formula & symmetry & theory & energy spacing of the two uppermost valence bands [eV] \\
\hline
TlLuBeS3 & Cmcm & r2SCAN & 0.44 \\